Calculated properties

With rev-vdW-DF2, we obtain for MgAu₂F₁₂ (space group #115) (external pressure of 1 GPa) a V/N of 15 A^3/atom.
Calculations on Ta₅AgIn₄ (space group #123) with PBEsol yield a R(589 nm) of 50.51 %, a refractive index at 589 nm of 2.697, an absorption index k at 589 nm of 2.852, a refractive index at 193 nm of 1.802 and an absorption index k at 193 nm of 2.832.
With r²SCAN, we obtain for TiPtNi2Ge2 (space group P4mm) an electronic density of states near the Fermi level (within about 0.2 eV) of 1.006 states/eV per atom, a G_Hill of 38.19 GPa, a Hill Young's modulus EH of 106.9 GPa, a C11 of 221.6 GPa, a C12 of 132.9 GPa and a C13 of 156.2 GPa.
With r²SCAN, we obtain for Mn₃Si (space group #223) (NSP calculation) (remark: doubtful: it includes the strain energy of another functional's geometry) an energy referenced to the solution from a ferromagnetic initial guess of 114.2 meV per Mn atom.